Calculated properties

compound & case & method & remark & mean Bader charge of the cations in cation layer 7 from the face the polarization points toward [e] & mean Bader charge of the cations in cation layer 8 from the face the polarization points toward [e] \\
\hline
a free-standing (011) film of 8 cation layers cut from polar orthorhombic (Pca21) Hf0.5Zr0.5O2 & polar axis c, Hf and Zr in alternate planes, at +1.5% biaxial strain, bare, faces named by its polarization as cut & r2SCAN+rVV10 & not checked against measurements; the film left that phase as it relaxed, and what it became depends on the search & 2.64 & 2.61 \\